Calculated properties

- HfO2 (polar orthorhombic, No. 29) doped with Y on 6.25% of cation sites and H on 3.12% of anion sites, no applied stress, one quasirandom Hf30Y2O62H2 supercell, lowest-energy route found for polarity inversion of 32 f.u., path unconstrained: r²SCAN+rVV10 (remark: not checked against measurements) switching barrier E_b 46.9 meV per formula unit
- bare monoclinic HfO2(-111), band of the Mo-O stretch of O bonded to Mo (one mode per cell) at the reacting site after the step MoF6 → MoF5* + F*, 1.3 nm² cell: GGA-PBEsol (remark: other bonds also changed, which the equation doesn't show; the product may have lower forms) average length of the stretching bonds 1.660 Å
- amorphous gallium zinc oxide (Ga:Zn = 2:1 in atomic ratio) with interstitial hydrogen, mean over samples: HSE06 + transition-state theory with r²SCAN prefactors (remark: a learned potential made the glass; the activation energy is too high, to judge by measurements) lg(D / cm² s⁻¹) at 100 °C, Fermi level at E_C, with trapping at charge -1 -18.6
- interstitial hydrogen in amorphous indium gallium zinc oxide (In:Ga:Zn = 3:2:1), site-averaged: HSE06 + transition-state theory with r²SCAN prefactors (remark: a learned potential made the glass; not checked against measurements; in r2SCAN it would probably ionise first at some sites) log10 rate constant (s⁻¹) at 100 °C for M–H → M′–H transfer over the lowest barrier, q = -1 2.7
- zincblende CdTe [F-43m, No. 216], complex formed by a hydrogen interstitial and sodium replacing cadmium, charge 0, C3v symmetry, local vibrational mode: the 3rd highest of 4, 2-fold degenerate: HSE06 at r²SCAN's lattice vibrational wavenumber in the harmonic approximation using a cell with 64 sites and a single k point 197 cm^-1
- a-InGaZnO4 at a low density of 5.24 g/cm³, O atom (bonded to 1 In, 1 Ga and 1 Zn; 3.07 Å from the defect) at an O vacancy with one H 2.6 Å away (charge -1; as H on metal; the missing O was bonded to 2 In and 2 Zn; the metals nearest to the vacant site are In at 1.6 Å, In at 2.0 Å, Zn at 2.2 Å, Zn at 2.3 Å and Ga at 3.4 Å): HSE06 on r²SCAN geometries (remark: such values missed their lab check; a learned potential made the glass; metals trap two of the electrons, and in HSE06 such forms are almost never as stable as charge +1) nuclear quadrupole coupling constant C_Q of ¹⁷O -4.89 MHz
- Al-terminated NiAl(100) surface with one Al atom at 2.9 Å depth replaced by Ti: BEEF-vdW on rescaled rev-vdW-DF2 geometries (remark: the same calculation in rev-vdW-DF2 missed its lab check on pure metals) ΔE_seg (this site minus the equivalent site at 5.7 Å depth) -0.16 eV
- reaction SiH3Cl* → SiH2Cl* + H* on Si-terminated PtSi(011) (axes b < a < c) precovered with 3.8 CH3 per nm², supercell area of 1.58 nm²: harmonic transition-state theory on RPBE//rev-vdW-DF2 log10 of the reverse rate constant in s⁻¹ at 300 °C, per site at unit coverages 1.0
- two-atom system of uncharged La and Pb in free space, lowest-lying state found, rV(r)/(Z_1Z_2) in atomic units: scalar-relativistic r²SCAN (remark: not checked against measurements) interatomic screening function at 0.9 Å separation 0.00803, interatomic screening function at 1 Å separation 0.00569, interatomic screening function at 1.1 Å separation 0.00406
- bimolecular gas-phase exchange SiHI2CH2CH3 + Zn(C2H5)2 → SiI2(CH2CH3)2 + ZnH(C2H5): ωB97X-D3(BJ) r(Si–H) of the reacting bond in the first reactant 1.48 Å, Mayer bond order of the reacting Si-H bond in the first reactant 0.95, Hirshfeld charge of Si in the first reactant 0.27 e, Zn–C interatomic distance for the bond undergoing reaction in the second reactant 1.96 Å, Mayer's bond order for the reacting zinc-carbon bond in the second-listed reactant 0.97, q(Zn) (Hirshfeld, second reactant) 0.48 e
- post-reactive complex for In(CH3)3 + Si2Cl6 → In(SiCl3)(CH3)2 + SiCl3CH3 (silylation, gas phase), S = 0: r²SCAN-D4//ωB97X-D3(BJ) (remark: not checked against measurements) H − H(separated reactants) at 298 K -108.2 kJ/mol
- bare Si0.5Ge0.5(100) in the p(2×2) buckled-dimer reconstruction, surface Ge atom (bonded to 2 Ge, and to O of the adsorbate; 0.1 Å above the adsorbate-free surface's top heavy atom) beside reacted H2O2 (split into OH (on Ge and Si) and OH (on Si)), areal coverage of 0.82 per square nanometer: PBEsol ΔSCF on r²SCAN+rVV10 geometries (remark: one random arrangement of the alloy; a 3p hole stands in for the 3d one; other products may be lower) Ge 3d5/2 BE (vs. E_vac of the adsorbate-free surface, one-point calibration to experiment) 34.53 eV, Ge 3d5/2 BE shift from the substrate signal 0.60 eV
- Ru(0001) with one fcc-bound H atom per top-layer Ru atom, Al atom (bonded to 3 H and N, and to 3 Ru of the surface) of intact adsorbed AlH3(NMe3), areal coverage of 0.99 per square nanometer: r²SCAN ΔSCF on r²SCAN+rVV10 geometries (remark: not checked against measurements) core-level Al 2p3/2 binding-energy shift (relative to Al bonded to 3 H and N in gaseous AlH3(NMe3), after adding the adsorbate-free surface's work function) -0.35 eV, initial-state part of the Al 2p3/2 shift (relative to Al bonded to 3 H and N in gaseous AlH3(NMe3), after adding the adsorbate-free surface's work function) 2.45 eV, final-state (screening) part of the Al 2p3/2 shift (relative to Al bonded to 3 H and N in gaseous AlH3(NMe3), after adding the adsorbate-free surface's work function) -2.80 eV
- TaSi2 [P6222, No. 180], In dissolved, rich limits from the elemental reference phases or the onset of spontaneous vacancy formation, neglecting secondary compound phases: RPBE on r²SCAN geometries (remark: not checked against measurements) activation energy for interstitial diffusion at equilibrium under Ta-rich conditions, referenced to the most stable site 6.35 eV, activation energy for interstitial diffusion at equilibrium under Si-rich conditions, referenced to the most stable site 5.69 eV
- HfZrO4 [Pc], C on O's site, on the O site with 1 Hf + 2 Zr neighbours at a mean 2.11 Å, net spin 0 μB at charge 0 and 1 μB at charge -1, in a metastable form at charge -1: DD-r²SCAN (remark: one charge is never the lowest (negative U); a lower electronic state was found; such values missed their lab check) ΔE_rel at q = 0, initial geometry q = -1 1.42 eV
- zircon-type HfSiO4, complex formed by a silicon-on-hafnium antisite defect and phosphorus replacing silicon, ground-state configuration in each charge state: DD-r²SCAN (remark: not checked against measurements) lowest principal value of the elastic dipole tensor for q = +1, E_F = E_VBM (positive = expansive) -26.0 eV, intermediate principal value of the elastic dipole tensor (positive = expansive) for charge state +1, Fermi level at the VBM -20.5 eV, highest elastic dipole principal value for the defect with charge +1, Fermi level at the top of the valence band (expansion positive) -4.6 eV
- an extra O atom in amorphous Ru50Zr50, in one cell, at the highest saddle of the easiest endless path, with nearby atoms Zr 2.07, Zr 2.10, Ru 2.11, Ru 2.13 Å away, without zero-point energy: RPBE on rescaled r²SCAN geometries (remark: not checked against measurements; for H in metallic glasses such barriers are mostly above the measured ones; a learned potential made the glass) per-atom permeation barrier with respect to gaseous triplet O2 -2.40 eV, diffusion energy barrier 1.71 eV
- reaction RhCp(CO)2* → Rh(CO)2* + (Cp)* on Rh(211) precovered with 1.7 (Cp) per nm², supercell area of 1.78 nm²: harmonic transition-state theory on RPBE//rev-vdW-DF2 (remark: the layer rearranges into a higher form than its reference, and a lower one may exist; an adsorbate's ring lies on the surface, and has nearly left its metal; the search may have missed a lower arrangement of the layer; may be too fast, as any rise to the separated fragments isn't counted) log10 of the forward rate constant in s⁻¹ at 200 °C 9.5, log10 of the forward rate constant in s⁻¹ at 300 °C 10.3, log10 of the forward rate constant in s⁻¹ at 400 °C 10.8
- a-In-Ga-O (cation ratio In:Ga = 1:2), Ga atom (neighbours O at 1.77, 1.86, 1.86 and 1.93 Å; nearest metal Ga at 3.15 Å), pristine, quenched model 7: HSE06 ΔSCF on r²SCAN geometries (remark: not checked against measurements; a learned potential made the glass) Ga 2p core-level shift (CLS) from the mean Ga binding energy in the pristine film -0.17 eV
- a shorted capacitor of tetragonal (P4mm) PbTiO3 (001) on SrO-ended SrRuO3(001) and under Pt(001), 17 cation planes thick, ending in TiO2, cubic perovskite SrRuO3 and fcc Pt strained to fit the film, abrupt single-domain model, polarized away from the top interface: PBEsol with a finer k-mesh on r²SCAN+rVV10 geometries (remark: the same calculation in HSE06 missed its lab check; carriers spilled into the film in r2SCAN+rVV10, so barriers and fields reflect a pinned band edge, not the interface) electron injection barrier at the electrode from which the polarization points away 0.56 eV, electron injection barrier at the electrode to which the polarization points -0.28 eV, E_F − E_V at the interface that the polarisation points away from 1.08 eV, hole Schottky barrier height with polarization pointing toward the interface 1.92 eV
- regular Si-Si bond with an added Cl atom near the nitrided SiO2/Si(001) interface, Si side of interface 1, d = 1.2 Å: HSE (remark: one site in one model; not checked against measurements) binding energy E_b with respect to a free Cl atom (E_F at the Si VBM, E_b > 0 if bound) 2.03 eV, E_bind (isolated Cl atom reference, E_F = E_V + E_g/2 of Si, > 0 if bound) 1.58 eV, chlorine binding energy referenced to the free atom for a Fermi level at the silicon conduction band edge (positive when bound) 2.14 eV
- gas-phase dissociation Te(OH)(OtBu) → Te(OtBu) + OH: B2GP-PLYP-D3(BJ)//ωB97X-D3(BJ) (remark: not checked against measurements) dissociation energy at 0 K 2.82 eV
- oxidative reaction between the HO2⁻ ion and the Si–H bond of SiH(SiH3)2–H (a molecular model of silicon) in aqueous medium, 1 mol L⁻¹ etchant, stepwise oxidation mechanism, no extra explicit waters: r²SCAN-D4/SMD//B3LYP-D4 (remark: this method missed its lab check; with so few waters the barrier may be far off) ΔG‡ at 25 °C (maximum rise in G from the reactants or any prior minimum) 22.5 kJ/mol, log10 of the pseudo-first-order Eyring rate constant per bond in s⁻¹ at 25 °C and 1 mol/L etchant 8.9
- loss of H⁺ from [Cr(CH3N5)(OH)(H2O)4]²⁺ to form [Cr(CH3N5)(OH)2(H2O)3]⁺ in aqueous solution, ligand, in any protonation state: 5-aminotetrazolate: ωB97M-V/SMD//B3LYP-D4 with no outer waters and a literature proton hydration energy (remark: this method missed its lab check; the method's mean absolute error on like measurements is 4.1 log units) acid dissociation exponent at 25 °C 0.6, ΔG° of reaction at 25 °C 3.6 kJ/mol